Computed values

silicon-I, complex formed by substitutional sulfur and a nitrogen interstitial defect, charge 0, spin 1/2, about Cs symmetry, nucleus: Si with 1 N at 1.77 Å and 3 Si at 2.24 to 2.34 Å, 4.38 Å from the atom with the most spin; HSE06 (remark: the cell is far too small for this state; the isotropic part lacks core polarization); eigenvalue of A(²⁹Si) closest to zero -45.7 MHz; ²⁹Si A-tensor principal component of second-largest magnitude -45.8 MHz; ²⁹Si A-tensor eigenvalue of greatest magnitude -48.8 MHz
4H-silicon carbide, complex formed by a substitutional phosphorus impurity at the carbon site and a substitutional vanadium impurity at the silicon site, 4H polytype, charge +1, spin 1/2, on the quasi-cubic site of C and the quasi-cubic site of Si, about Cs symmetry, nucleus: Si with 4 C at 1.86 to 1.93 Å, 2.69 Å from the atom with the most spin, mean of 2 alike; HSE06 (remark: the isotropic part lacks core polarization); eigenvalue of A(²⁹Si) closest to zero -26.3 MHz; ²⁹Si A-tensor principal component of second-largest magnitude -27.3 MHz; ²⁹Si A-tensor eigenvalue of greatest magnitude -30.5 MHz
β-silicon nitride (P6_3/m, hexagonal), complex formed by silicon on the nitrogen site and a substitutional titanium impurity at the silicon site, charge 0, spin 1/2, on the N site with 3 Si at a mean 1.73 Å, about Cs symmetry, nucleus: Si with 3 N at 1.78 to 1.79 Å, 2.5 Å from the atom with the most spin; HSE06 (remark: the isotropic part lacks core polarization); eigenvalue of A(²⁹Si) closest to zero 71.5 MHz; ²⁹Si A-tensor principal component of second-largest magnitude 71.7 MHz; ²⁹Si A-tensor eigenvalue of greatest magnitude 77.2 MHz